Computed values

Calculations on K2S2O7 (Imm2) with DFT-r2SCAN yield a mass per unit volume of 2.36 g cm⁻³, an energy relative to competing phases of 61 meV atom⁻¹ and an atomisation energy per atom of 4.22 eV atom⁻¹. Measurements on K2S2O7 (monoclinic, C2/c) find a density of 2.512 g/cm³.

Calculations on nickel aluminum silicide (Ni₂AlSi) (No. 194) with the RPA on formation and cohesion (on PBEsol's orbitals) yield an ACFDT-RPA formation energy of -0.51 eV atom⁻¹.

Calculations on europium gallium hydride (EuGa₂H₈) (No. 87) with DFT-r2SCAN yield a cell volume per atom of 16.0 Å³/atom.

Calculations on Ag1 La1 O1 Te1 (No. 129) with DFT-HSE06 yield a calculated minimum direct band gap of 2.47 eV.

With DFT-r2SCAN, we obtain for cobalt iron selenide (CoFeSe₄) (No. 10) a shear modulus G of 74 GPa and a modulus of elasticity of 181 GPa.

Calculations on Ba1 La1 Li1 O6 W1 (No. 82) with DFT-HSE06 yield an E_form of -2.78 eV atom⁻¹.

With DFT-r2SCAN, we obtain for Cs1 H1 O4 S1 (No. 4) a mass per unit volume of 3.32 g cm⁻³, an energy relative to competing phases of -25 meV atom⁻¹ and an atomisation energy per atom of 4.15 eV atom⁻¹. Experimentally, Cs1 H1 O4 S1 (P21/c) has a density of 3.35 g/cm³.

With DFT-PBE, we obtain for Sr3La6Co2N9 (I4/mmm) a magnetic moment of 0.00 μ_B/atom.

Calculations on Ba8 Bi4 H2 O1 (No. 139) with derived from G₀W₀@HSE06 yield a G₀W₀ quasiparticle gap opening relative to HSE06 of 0.41 eV.

Calculations on ordered Sr₀.₆Ca₀.₄Si (No. 63) with DFT-r2SCAN yield a mass per unit volume of 3.08 g cm⁻³, an energy relative to competing phases of 11 meV atom⁻¹, an atomisation energy per atom of 3.85 eV atom⁻¹ and a DOS(EF) of 0.31 per eV per atom.

Calculations on TaRu (P4/mmm) with DFT-PBEsol yield a mass per unit volume of 15.12 g cm⁻³ and a DOS(EF) of 0.98 per eV per atom. In experiments on it, the density is 14.83 g/cm³ (L1_0).

Calculations on sodium niobium chloride (NaNbCl₆) (No. 4) with r²SCAN+rVV10 yield an E_form of -1.73 eV atom⁻¹.

With DFT-r2SCAN, we obtain for K₄PdSn₄ intermetallic (No. 82) an E_form of -0.35 eV atom⁻¹.

Calculations on Mo₆Co₇ μ phase with DFT-PBE yield a magnetic moment of 0.16 μ_B/atom.

With a learned potential, which relaxed it where DFT didn't, we obtain for C3 Cs2 O7 (No. 4) a formation energy (MLIP relaxation, no DFT) of -1.685 eV atom⁻¹.

With an optimally tuned hybrid with spin-orbit coupling, we obtain for Cs2PbF6 (Fm-3m) a calculated E_gap of 8.76 eV.

With DFT-PBE, we obtain for Rh₂NbIn intermetallic (No. 225) a mass per unit volume of 10.36 g cm⁻³, an energy relative to competing phases of 68 meV atom⁻¹, an atomisation energy per atom of 5.54 eV atom⁻¹ and a DOS(EF) of 1.50 per eV per atom.

With r²SCAN+D4, we obtain for NH2Cl3 (P21/m) a cell volume per atom of 17.5 Å³/atom.

Calculations on La₂IrAu intermetallic (No. 26) with DFT-r2SCAN yield a calculated E_gap of 0.00 eV.

Calculations on manganese titanium oxide (MnTi₃O₆) (No. 1) with r²SCAN+U yield a calculated minimum direct band gap of 0.70 eV.

Calculations on cesium magnesium scandium selenide (CsMgScSe₃) (No. 63) with r²SCAN+rVV10 yield a calculated minimum direct band gap of 2.33 eV.

With r²SCAN+rVV10, we obtain for Mn₂PtAl₂ intermetallic (No. 12) a largest atom-resolved magnetic moment of 3.35 μB, a saturation magnetisation μ_0M_s of 0.00 T, an absolute DOS spin polarization at EF of 0.0 % and a magnetic energy difference ΔE = E_other − EFM (lowest-energy other order) of -55 meV per magnetic atom.

Calculations on a (10-11)-oriented ordered Ta₁.₅Nb₁.₅Au surface (No. 155) with DFT-r2SCAN yield a surface energy σ of 2.41 J/m2.

With DFT-r2SCAN, we obtain for SrCoRh2Pd2 (Cmmm) a cell volume per atom of 17.5 Å³/atom.